Calculations on SnSi4C5 [I-4m2] (biaxial ε_∥ = +0.75%, (100) plane) with PBE yield an electron effective mass of 0.30 electron masses.
With r²SCAN, we obtain for strontium aluminum tantalate (Sr2AlTaO6) [P4/mmm] ((110) plane strained biaxially by +1.5%, remaining dimensions unchanged) (remark: doubtful) an electron effective mass of 0.44 electron masses.
With PBEsol, we obtain for Cd5SeTe4 [I-4] an electron effective mass of 0.05 electron masses.
With PBEsol, we obtain for B3Sb2As [Imm2] (+1.5% biaxial strain in the (001) plane, other dimensions held) an electron effective mass of 0.30 electron masses.
With LDA, we obtain for the cadmium zinc tungsten oxide CdZnW2O8 [P2] (uniaxial strain ε = -3% along [010]) an electron effective mass of 2.14 electron masses.
Calculations on B6N5P [R32] (external pressure of 1 GPa) with GFN1-xTB (tight binding) yield an electron effective mass of 1.30 electron masses.
With PBEsol, we obtain for Zr3Si3N8 [Pm] an electron effective mass of 0.91 electron masses.
With PBE, we obtain for the lithium bismuth iodide LiBiI4 [C2/m] an electron effective mass of 0.41 electron masses.
With GLLB-SC, we obtain for hafnium titanate (HfTiO4) [P21/m] (external pressure of 6 GPa) (remark: doubtful) an electron effective mass of 4.30 electron masses.
With PBEsol, we obtain for SiCO4 [C2221] an electron effective mass of 0.57 electron masses.
With PBEsol, we obtain for yttrium orthoaluminate (YAlO3) [R32] an electron effective mass of 0.48 electron masses.
Calculations on wurtzite boron phosphide with RPBE yield an electron effective mass of 0.35 electron masses. When BP (zincblende, F-43m) is measured, the electron mass is 0.67 m_e (300 K).